formula & space group & case & functional & result \\
\hline
In6Se5S & - & sheet, in-plane ε_xx = ε_yy = +2% & MS2 & conduction band minimum below the vacuum level 4.5 eV \\
NbRu2Al & P4/mmm & ε_[100] = -1.2%, uniaxial & LDA & density of states within about 0.2 eV of the Fermi energy 0.324 states/eV per atom \\